DFT results

crystal, space group, method, formation enthalpy [eV/atom]
monoclinic AgGaTeS, No. 9, r2SCAN+rVV10, -0.43